Computed values

[DFT-PBEsol] Y2CrN in R-3m, +1.5% biaxial strain in the (0001) plane (remark: without LO-TO splitting): ω_max(Γ) = 353 cm⁻¹
[DFT-PBEsol] LiIrBi2O6 in R3, -2.4% biaxial strain in the (11-20) plane (remark: without LO-TO splitting): ω_max(Γ) = 639 cm⁻¹
[DFT-PBEsol] tetragonal intermetallic Ta2W5 in I4/mmm, No. 139 (remark: without LO-TO splitting): ω_max(Γ) = 213 cm⁻¹
[MACE-MPA-0 (machine-learned potential)] orthorhombic intermetallic Sc3Pt2Al in Immm, No. 71, (001) plane strained biaxially by -3% (remark: without LO-TO splitting): ω_max(Γ) = 382 cm⁻¹
[r2SCAN+D3(BJ)] trigonal TiSn3S3Se5 in P3m1, No. 156, [1-100] axis strained uniaxially by +1.6% (remark: without LO-TO splitting): ω_max(Γ) = 333 cm⁻¹
[PET-MAD-S 1.6 (machine-learned potential)] ZrRu2Sb in P4/mmm (remark: without LO-TO splitting): ω_max(Γ) = 206 cm⁻¹
[DFT-r2SCAN] monoclinic lanthanum sulfide (La2S3) in C2/m, No. 12 (remark: without LO-TO splitting): ω_max(Γ) = 268 cm⁻¹
[DFT-PBEsol] orthorhombic BaTeI in Immm, No. 71 (remark: without LO-TO splitting): ω_max(Γ) = 175 cm⁻¹